- Ti4AuInN2 in P-6m2, no. 187: r2SCAN meta-GGA density of states within about 0.4 eV of the Fermi energy 0.495 states/eV per atom
- YZr2Ga in Cmcm, (110) surface, 12.5 Å film: r2SCAN+SOC E_surf 1.57 J/m^2
- CaAlSiN3 in P2_1, no. 4, (100) surface plane, slab thickness = 14.7 Å: N12-SX calculated E_gap 3.04 eV; vs expt.: bulk CaAlSiN3 (orthorhombic, Cmc21): band gap = 4.91 eV
- Sc4CS3 in Cmmm, no. 65: HSE06 hybrid DFT density of states within about 0.4 eV of the Fermi energy 0.247 states/eV per atom
- Mo7Ag in P4/mmm, no. 123, neutral molybdenum vacancy (V_Mo) (site 1 of 3), supercell of 32 atoms: DFT (PBEsol) density of states within about 0.4 eV of the Fermi energy 0.827 states/eV per atom
- BaTiF5 in C2/c, no. 15: SCAN+rVV10 largest atomic spin magnetic moment 0.909 Bohr magnetons
- Ca6Cu2Au in P-31m, no. 162: PET-MAD-S 1.6 (machine-learned potential) bulk elastic modulus 31 GPa
- Cu2CdSiS3Se in Cm, no. 8, substitutional arsenic on the sulfur site (As_S) (site 1 of 2), 1 out of 12: HSE06 hybrid DFT energy of substitution 2.13 eV
- Ba2Si in Pnma, no. 62, (001) surface plane, slab thickness = 19.9 Å: WC electron affinity 1.92 eV
- YbPd2Si in Pnma, no. 62: HISS density of states within about 0.4 eV of the Fermi energy 0.314 states/eV per atom
- Mg5Sc4 in I4/mmm, no. 139, neutral magnesium vacancy (V_Mg) (next to 6 Mg and 6 Sc), supercell of 27 atoms: HISS (remark: doubtful: the average over energy may be far from the value at the Fermi level itself, and can even change the other way) density of states within about 0.4 eV of the Fermi energy 0.641 states/eV per atom
- MgSnO2 in Pmm2, no. 25, 2D sheet, 1L nanosheet: HSE06 hybrid DFT calculated smallest direct gap 3.234 eV
- TlHfS2F in P2_1/m, no. 11, (010) surface plane, slab thickness = 7.3 Å: r2SCAN+SOC ionization energy 6.14 eV
- AgHS in C2/m, no. 12, neutral hydrogen vacancy (V_H), supercell of 24 atoms: HSE06 hybrid DFT calculated largest Eg near the Fermi energy 1.594 eV, calculated occupied-unoccupied gap 0.000 eV
- Pd2AuIn in P4/mmm, no. 123, neutral carbon at an interstitial site (C_i), supercell of 32 atoms: r2SCAN meta-GGA maximum host-atom displacement 0.170 angstrom
- CaMg2S3 in Immm, no. 71, (010) surface plane, slab thickness = 8.1 Å: r2SCAN meta-GGA ionization energy 5.45 eV
- monoclinic WO3 in P2_1/c, no. 14, substitutional cadmium on the tungsten site (Cd_W) (site 2 of 2), 1 out of 8: DFT (PBEsol) M_tot per cell 2 Bohr magnetons, largest atomic spin magnetic moment 0.930 Bohr magnetons
- TaW5 in C2/m, (110) surface, 12.0 Å film: r2SCAN meta-GGA work function φ 4.07 eV
- Ti3ZnN in P6_3/mmc, no. 194: PET-OMAD-S (machine-learned potential) ΔEf -0.89 eV atom⁻¹
- FeB2 in P63/mmc, (10-10) surface, 7.2 Å film: r2SCAN meta-GGA density of states within about 0.2 eV of the Fermi energy 0.293 states/eV per atom, spin polarisation of the electronic states near the Fermi level 23.56 %, largest atomic spin magnetic moment 2.017 Bohr magnetons
- CaPd2InGa, (100) film, about 9 Å thick (on the ordered crystal's own axes), with Sn for the outermost Ga: r2SCAN meta-GGA work function φ 4.03 eV
- Pb3Sn3SeTe5 in P2/m, no. 10, (110) surface plane, slab thickness = 7.7 Å: r2SCAN meta-GGA electron affinity 4.06 eV
- CrMnCoSi in F-43m, no. 216, neutral chromium antisite on the cobalt site (Cr_Co), 32-atom cell, chemical potentials of the pure elements: r2SCAN+rVV10 (remark: doubtful: the run may have ended in a false, metastable or unconverged electronic or spin state) E_f 0.20 eV
- La3Ni8Au in Cm, no. 8, neutral lanthanum vacancy (V_La) (next to 3 Au, 1 La and 12 Ni), 36-atom cell, chemical potentials of the pure elements: r2SCAN meta-GGA (remark: doubtful: a label or description may not fit the structure that was computed) E_f 1.27 eV
- Hf5ZrMnZn5 in Imm2, no. 44: r2SCAN meta-GGA average nearest-neighbor distance around Hf (CN = 14) 3.017 angstrom
- MoP2 in Cmc2_1, no. 36, substitutional palladium on the molybdenum site (Pd_Mo), 1 out of 12: r2SCAN meta-GGA a 3.162 angstrom, b-axis lattice constant 11.24 angstrom, c lattice constant 5.019 angstrom, ⟨dNN⟩ (dopant site, 7-fold coordination) 2.555 angstrom, change in average atomic volume 0.742 %
- LiLaC2O6 in C2/c, S substituting for O (site 3 of 3), 1 in 24: M06-SX calculated largest Eg near the Fermi energy 5.961 eV, calculated occupied-unoccupied gap 5.961 eV
- CsRbTlBi in Imm2, no. 44, (010) surface plane, slab thickness = 9.4 Å: r2SCAN+SOC (remark: doubtful: it includes the strain energy of another functional's geometry) E_surf 0.25 J/m^2
- 6R-TaS2 in R3m, no. 160, substitutional iodine on the sulfur site (I_S) (site 4 of 4), 1 out of 16: rVV10 density of states within about 0.4 eV of the Fermi energy 0.590 states/eV per atom
- LaFeCoB2 in I-4m2, neutral La-on-Fe antisite, 25-atom cell: HISS (remark: doubtful: the average over energy may be far from the value at the Fermi level itself, and can even change the other way) density of states within about 0.4 eV of the Fermi energy 0.266 states/eV per atom
- MnP-type PtGe, (110) surface plane, slab thickness = 4.7 Å: r2SCAN+SOC calculated E_gap 0.00 eV; vs expt.: bulk PtGe (B31, Pnma): band gap = 0 eV (a metal, no gap)
- Ti5VAu2 in P-4m2, neutral Au-on-V antisite, 32-atom cell, from the pure elements: DFT (PBEsol) E_f -0.26 eV